DFT results

| compound | space group | theory | shortest Ti–Pt bond length [Å] | shortest Ti–Mo bond length [Å] | Ti–Ti nearest-neighbor distance [Å] |
|---|---|---|---|---|---|
| Ti5MoPt2 | I4/mmm | r2SCAN meta-GGA | 2.72 | 2.74 | 2.74 |